First-principles data

We ran DFT-LDA on substitutional gold on the nickel site (Au_{Ni}) in NiIr2 in I4/mmm (1 in 9) and found that its near-Fermi-level density of states (DOS, window half-width ≈ 0.4 eV) is 1.277 states/eV per atom.

When V6Ge2P in P31m is calculated with r²SCAN+D3(BJ), the near-Fermi-level density of states (DOS, window half-width ≈ 0.4 eV) is 0.828 states/eV per atom.

We ran r2SCAN meta-GGA on Zr4N3 in C2/m and found that its near-Fermi-level density of states (DOS, window half-width ≈ 0.4 eV) is 0.364 states/eV per atom.

We ran HISS on a neutral Sn vacancy (site 2 of 3) in MgLa2Sn8 in P4/mmm (33-atom cell) and found that its near-Fermi-level density of states (DOS, window half-width ≈ 0.4 eV) is 0.440 states/eV per atom.

When Ni substituting for Ga in MnGaGe in P4/nmm (1 in 8) is calculated with DFT-LDA, the near-Fermi-level density of states (DOS, window half-width ≈ 0.4 eV) is 0.517 states/eV per atom, the spin polarization near the Fermi level is -13.63 % and the maximum site-projected spin moment is 2.260 μ_B.

We ran r2SCAN meta-GGA on Al7Ba2Ge in P-4m2 and found that its near-Fermi-level density of states (DOS, window half-width ≈ 0.4 eV) is 0.260 states/eV per atom.

We ran SG4 on substitutional titanium on the tantalum site (Ti_{Ta}) (site 2 of 2) in Ir5NbTa4 in P4/mmm (1 in 16) and found that its near-Fermi-level density of states (DOS, window half-width ≈ 0.4 eV) is 0.789 states/eV per atom.

We ran HSE12s on Si substituting for Ge in La3GeSe2 in C2/m (1 in 5) and found that its near-Fermi-level density of states (DOS, window half-width ≈ 0.4 eV) is 0.290 states/eV per atom.

We ran DFT (PBEsol) on CdPd6Pt in P4/mmm and found that its near-Fermi-level density of states (DOS, window half-width ≈ 0.4 eV) is 1.282 states/eV per atom.

When As substituting for S (site 2 of 3) in Pt4S3Se4Te in P1 (1 in 6) is calculated with rVV10, the near-Fermi-level density of states (DOS, window half-width ≈ 0.4 eV) is 0.253 states/eV per atom.

When a neutral vacant tin site (Va_{Sn}) (site 5 of 5) in Sn5Si2Ge7 in R3m (42-atom cell) is calculated with HSE06 hybrid DFT (remark: doubtful: a label or description may not fit the structure that was computed), the near-Fermi-level density of states (DOS, window half-width ≈ 0.4 eV) is 0.164 states/eV per atom.

When substitutional sulfur on the carbon site (S_{C}) in tetragonal yttrium dicarbide (6.25% S) is calculated with HISS, the near-Fermi-level density of states (DOS, window half-width ≈ 0.4 eV) is 0.190 states/eV per atom.

We ran optPBE-vdW on Hf4C2AsTe in P-6m2 and found that its near-Fermi-level density of states (DOS, window half-width ≈ 0.4 eV) is 0.337 states/eV per atom.

We ran r²SCAN+D3(BJ) on substitutional vanadium on the copper site in CuO (cupric oxide) in P42/mmc (1 in 16) (remark: doubtful: the cells may be in different spin or electronic states, so their differences needn't come from the stated change) and found that its near-Fermi-level density of states (DOS, window half-width ≈ 0.4 eV) is 0.215 states/eV per atom.

When a neutral tellurium antisite on the arsenic site (Te_{As}) in Sc8As3Te4S in R-3m (32-atom cell) is calculated with r²SCAN+SOC, the near-Fermi-level density of states (DOS, window half-width ≈ 0.4 eV) is 0.474 states/eV per atom.

When a neutral vacant tin site (Va_{Sn}) in SnNbY in P4/nmm (24-atom cell) is calculated with r²SCAN+D3(BJ)-ATM, the near-Fermi-level density of states (DOS, window half-width ≈ 0.4 eV) is 0.871 states/eV per atom.

When AgHfSc in Pnma is calculated with DFT-LDA, the near-Fermi-level density of states (DOS, window half-width ≈ 0.4 eV) is 1.030 states/eV per atom.

We ran OFR2 on substitutional silver on the nickel site (Ag_{Ni}) (site 3 of 4) in CuNi2Co4 in P3m1 (25% Ag) and found that its near-Fermi-level density of states (DOS, window half-width ≈ 0.4 eV) is 0.908 states/eV per atom, its spin polarization near the Fermi level is -63.89 %, its total magnetization of the cell is 15.24 μ_B and its maximum site-projected spin moment is 1.783 μ_B.

We ran DFT (PBEsol) on MnFeVGeN in Fmmm (remark: doubtful) and found that its near-Fermi-level density of states (DOS, window half-width ≈ 0.4 eV) is 0.770 states/eV per atom, its spin polarization near the Fermi level is -0.44 %, its maximum site-projected spin moment is 1.910 μ_B and its ΔH_mix relative to Fe2MnGeN (I4/mcm) and V2MnGeN (I4/mcm) is -25.09 meV per atom.

We ran r2SCAN meta-GGA on substitutional lead on the tin site (Pb_{Sn}) (next to 4 Ge) in Sn2Ge3 in C2/c (1 in 12) and found that its near-Fermi-level density of states (DOS, window half-width ≈ 0.4 eV) is 0.085 states/eV per atom.

We ran HSE06 hybrid DFT on a neutral vacant nitrogen site (Va_{N}) in Z-phase CrNbN (24-atom cell) and found that its near-Fermi-level density of states (DOS, window half-width ≈ 0.4 eV) is 0.317 states/eV per atom.

When Cd substituting for Zr (15-fold site) in Mn5Si3-type Zr5Si3 in P63/mcm (1 in 20) is calculated with DFT (PBEsol), the near-Fermi-level density of states (DOS, window half-width ≈ 0.4 eV) is 0.537 states/eV per atom.

We ran r²SCAN+rVV10 on substitutional nickel on the iron site (Ni_{Fe}) in FeCrLaP2 in I-4m2 (1 in 5) and found that its near-Fermi-level density of states (DOS, window half-width ≈ 0.4 eV) is 0.491 states/eV per atom, its spin polarization near the Fermi level is -7.02 %, its total magnetization of the cell is 16.96 μ_B and its maximum site-projected spin moment is 2.009 μ_B.

When a neutral Si-on-Ti antisite in ZrTiSi in P31m (27-atom cell) is calculated with HSE06 hybrid DFT, the near-Fermi-level density of states (DOS, window half-width ≈ 0.4 eV) is 0.409 states/eV per atom.